Calculated properties

At the HSE level, the (111) surface of Mg2Sc6O [Fm-3m] (5.2 Å film) (remark: doubtful: it includes the strain energy of another functional's geometry) shows a surface formation energy of 1.3 J/m2.
At the GGA-PBEsol level, the (110) surface of Mg2Y2Cu [Ibam] (11.5 Å film) shows a density of states N(E) averaged over approximately E_F ± 0.2 eV of 1.129 states/eV per atom.
At the DFT-LDA level, the (1 1 0) surface of Ta₂WC₃ (tantalum tungsten carbide) [I4/mmm, tetragonal] (8.8 Å film) shows a vacuum work function of 4.2 eV.
According to SCAN+rVV10, Sr4Zn3Si [Pmm2] has a density of states N(E) averaged over approximately E_F ± 0.4 eV of 0.697 states/eV per atom.
At the r²SCAN level, the point defect Sn_Al in Co₃Al₃Si₄ (cobalt aluminum silicide) [Im3̄m, cubic] (1 in 12) shows a density of states N(E) averaged over approximately E_F ± 0.4 eV of 0.279 states/eV per atom.
According to r2SCAN+rVV10, SrMg3SnN4 [Cm] has a calculated minimum direct band gap of 1.390 eV.
At the GGA-PBEsol level, the (1 0 0) surface of Ag₂S₃ (silver sulfide) [Fdd2, orthorhombic] (6.0 Å film) shows an electron affinity of 4.7 eV.
At the HSE12 level, the point defect Zn_Mg (14-fold site) in Ca-Mg-Y compound Ca₂Mg₃Y [P4/mmm, tetragonal] (1 in 12) shows a density of states N(E) averaged over approximately E_F ± 0.4 eV of 0.648 states/eV per atom.